- glassy MgSiO3, reaction Mg-O + HF → Mg-F + H-O of one molecule with one Mg-O bond, at one 3.05 Å bond picked as typical, with the attacked Mg bonded to 5 O, and the leaving O to 2 Si at angles of 77° and 149° to the bond: r2SCAN+rVV10 (remark: this method missed its lab check on reaction energies; a learned potential made the glass; other bonds change too; the search is unsure in glasses with a metal; the attacked bond doesn't fully break; counted from a lower form of the glass) ΔE_rxn (vs. free molecule + empty glass, negative = favourable) 0.20 eV
- unsupported (001) nanosheet comprising 6 cationic layers of orthorhombic Pca21-HfO2, polar axis c, 1×2 cell, with 2 × (OH⁻ added on the positive face and H⁺ added on the negative face), doped with 1 Si for Hf per 52 Å² cell, dopants in the middle layers: one-shot HSE06 on r2SCAN+rVV10 orbitals and geometries (remark: not checked against measurements; sensitive to the arrangement of H; the k-mesh can miss a band edge) ionization energy (IE) of the surface toward which the polarization points 7.76 eV, IE of the P⁻ face 5.65 eV, E_vac − E_CBM at the positive polar face 3.51 eV, electron affinity (negative polarization face) 1.40 eV, calculated band gap (counting any surface states) 4.25 eV
- amorphous InGaZnO_x (In/Ga/Zn molar ratio 5/1/6), Zn atom (bonded to 4 O; 3.09 Å from the defect) at an O vacancy holding one H (charge -1; as H on metal; the missing O was bonded to 1 In and 3 Zn; nearest metals Zn at 1.6 Å, Zn at 1.8 Å, In at 2.0 Å, Zn at 2.2 Å and Zn at 3.1 Å): LAK on r2SCAN geometries (remark: such values missed their lab check; a learned potential made the glass; it may ionize in a larger cell; metals trap two of the electrons, and in HSE06 such forms are almost never as stable as charge +1) ⁶⁷Zn NQCC (C_Q) -17.0 MHz
- CO⁺ + Ir(SiH3)(CO) + 2e⁻ fragmentation channel of gas-phase Ir(SiH3)(CO)2 under electron impact: B2GP-PLYP-D3(BJ)//ωB97X-D3(BJ) (remark: not checked against measurements) thermodynamic threshold (T = 0 K) 16.12 eV
- ZnEt2 adsorbed on bare Ge(100), with buckled dimers (p(2×2)), molecular adsorption, coverage 0.78 nm⁻²: RPBE-D3//r2SCAN+rVV10 (remark: the same calculation in r2SCAN+rVV10 missed its lab check; at best metastable, as a reacted form is lower in r2SCAN+rVV10) adsorbate binding energy Eb (more negative = stronger binding) -0.80 eV
- the reaction Ti(CH3C(CH2)CH3)(N(CH3)2)2Cl* → Ti(N(CH3)2)2Cl* + CH3C(CH2)CH3* on Al-terminated γ-TiAl(110): RPBE//rev-vdW-DF2 (remark: this method puts whole depositions too far uphill) ΔE of reaction with adsorbates at infinite separation -1.20 eV
- Cl in place of one Ti atom 4.5 Å below the Si-terminated C49-TiSi2(021) surface, axes a < c < b, Cl relaxes off the site: RPBE on rescaled rev-vdW-DF2 geometries (remark: the same calculation in rev-vdW-DF2 missed its lab check on pure metals; the real surface would probably be partly covered by its own adatoms; a host atom moved far off its site) substitution energy of Cl for Ti (Cl referenced to gas-phase HCl minus ½ H2, Ti to solid Ti) 5.84 eV
- beta-Si3N4 (P63/m), interstitial Fe, net spin 3 μB at charge -1 and 2 μB at charge -2, in a metastable form at charge -1: r2SCAN (remark: a lower electronic state was found; such values missed their lab check) luminescence band width at 0 K for capture of a hole by the defect with charge -2 0.59 eV
- reaction SnCl(NH2)2(g) → Sn(NH2)2(g) + Cl(g): r2SCAN-D4//ωB97X-D3(BJ) (remark: not checked against measurements) D_0 2.29 eV
- 2H-phase MoSe2 (P63/mmc) with 12.5% substitution of V for Mo (dopant density 2.0×10²¹ cm⁻³), neutral dopants periodically arranged in the layered bulk, cell fixed to the undoped r2SCAN+rVV10 one, spin-orbit interaction omitted: r2SCAN on r2SCAN+rVV10 geometries (remark: not checked against measurements) band velocity at EF normalised to the undoped value after correction for band folding by the dopant array 0.97, retained spectral weight (unfolded band, Fermi surface) 82 %, proportion of the band's wavefunction weight on V sites at E = EF 15 %, projection of the pristine host band onto the atom the dopant replaces, at the Fermi surface 9.3 %
- isolated Ne⁰–Lu⁰ atom pair, lowest-energy state found, separate α and β spatial orbitals: scalar-relativistic r2SCAN spin-squared expectation value ⟨S²⟩ at 3.25 Å 0.89
- amorphous HfO2 with 6.7×10¹⁴ OH/cm², reaction O-H* + HfCl4 → O-HfCl3* + HCl at a full inhibitor layer of trimethoxy(phenyl)silane (bound by SiPh(OMe)3 + H* → SiC8H11O2* + CH4O; 2.5 per nm²), 1.19 nm² surface unit cell: rev-vdW-DF2//r2SCAN+rVV10 (remark: not checked against measurements; one patch of a glass that a learned potential made; other bonds change too) reaction energy with the products still adsorbed, referenced to the separated reactants 0.44 eV, reaction energy from the separated reactants to the separated products 0.52 eV
- gas-phase dissociative electron attachment e⁻ + PtMe2(cod) → PtMe2⁻ + cod, cod: 1,5-cyclooctadiene: r2SCAN-D4//ωB97X-D3(BJ) (remark: not checked against measurements) thermodynamic threshold (T = 0 K) 1.77 eV
- C (Fd-3m, cubic), Se_C defect, q = +2, defect density 1×10²⁰ cm⁻³, without phonon-carrier scattering: HSE06 (partly with r2SCAN force constants) + T-matrix and Boltzmann transport (remark: the same calculation in r2SCAN missed its lab check on dopants that give free carriers; from a small supercell, whose images affect the defect strongly) lattice thermal conductivity κL at 300 K in the mass-only approximation for defect scattering 641 W m-1 K-1, lattice thermal conductivity κL at 300 K including only the force-constant perturbation of the defect 1450 W m-1 K-1
- wurtzite AlN with Gd on 8.33% of the cation sites, (0001) film at -3% biaxial strain, one quasi-random Al44Gd4N48 cell: LDA (remark: not checked against measurements) a-axis lattice parameter 3.057 Å, c-axis length 5.106 Å
- the gas-phase reaction Pt(allyl)2 → Pt(allyl) + allyl: a collision-limit estimate on ωB97M(2)//PBE0-D3(BJ) (remark: not checked against measurements) log10 of an upper bound on the high-pressure rate constant in s⁻¹ at 200 °C -25.2, log10 of an upper bound on the high-pressure rate constant in s⁻¹ at 300 °C -17.2, log10 of an upper bound on the high-pressure rate constant in s⁻¹ at 400 °C -11.5
- dissociation of gaseous Pt(CO)3(PH3) into Pt(CO)3 and PH3: r2SCAN-D4//ωB97X-D3(BJ) (remark: not checked against measurements) D_0 0.75 eV
- GaN, Zn_i defect, in the lowest-energy configuration along its migration path: HSE06 (remark: a rival form or path lies close; not checked against measurements) lowest of the three principal elastic dipole components, charge +2, Fermi level pinned to the VBM (positive = lattice dilation) 11.5 eV, middle of the three eigenvalues of the elastic dipole P, charge state q = +2, Fermi level pinned at the VBM, P > 0 for expansion 17.7 eV, most positive principal value of the elastic dipole tensor for charge state +2, Fermi level pinned at the VBM (positive for an expansive defect) 17.7 eV
- the gas-phase dissociation C5F10O⁻ → (CF3)2CFC(O)CF2⁻ + F, parent molecule: perfluoro(3-methyl-2-butanone): ωB97M-V//ωB97X-D3(BJ) (remark: not checked against measurements) dissociation energy at 0 K 3.73 eV
- gaseous FeCpMe(CO)⁻, doublet, anion of: carbonyl(cyclopentadienyl)(methyl)iron: PBE0-D3(BJ)//ωB97X-D3(BJ) electronic energy of the quartet relative to the doublet 0.23 eV
- gas-phase reaction Ru(CO)4(NMe3) → Ru(CO)4 + NMe3: a collision-limit estimate on ωB97M(2)//PBE0-D3(BJ) (remark: not checked against measurements) log10 of an upper bound on the high-pressure rate constant in s⁻¹ at 200 °C 6.9, log10 of an upper bound on the high-pressure rate constant in s⁻¹ at 300 °C 9.1, log10 of an upper bound on the high-pressure rate constant in s⁻¹ at 400 °C 10.7
- aqueous cleavage of the Ge-Ge bond of GeH2(GeH3)-GeH3 (a cluster model of germanium) by water (helped by ethylenediamine), extra explicit H2O: 3, etchant: 1 mol/L, pathway: direct, no adduct: ωB97M-V/SMD//B3LYP-D4 (remark: this method missed its lab check; the change with temperature is unreliable; ωB97M-V's barriers for Ge and SiGe are far above those from measured etch rates) Δ‡G at 80 °C (greatest increase from the reactants or any preceding local minimum) 139.0 kJ mol⁻¹, lg(k/s⁻¹) per bond from Eyring theory at 80 °C and c(etchant) = 1 mol/L -7.7
- gas-phase dissociative ionization e⁻ + In(OiPr) → In + OiPr⁺ (rearranged) + 2 e⁻: r2SCAN-D4//ωB97X-D3(BJ) (remark: not checked against measurements) thermodynamic threshold (T = 0 K) 9.05 eV
- a-InGaZnO4 (cooling rate 270 K/ps), Zn atom (bonded to 4 O; 3.85 Å from the defect) at an O vacancy holding one H (charge +1; as H on metal; the missing O was bonded to 2 In and 1 Ga; nearest metals Ga at 1.5 Å, In at 2.2 Å, In at 2.7 Å, Ga at 3.5 Å and Ga at 3.6 Å): r2SCAN (remark: not checked against measurements; a learned potential made the glass; without the cell's charged background, about 0.2 eV higher per unit of positive charge; with the core hole its sign may differ) Zn 1s binding energy shift in the initial-state approximation, relative to the Zn mean in the pristine film -0.02 eV, Zn 1s BE shift (initial state only, same atom, defective minus pristine) 0.26 eV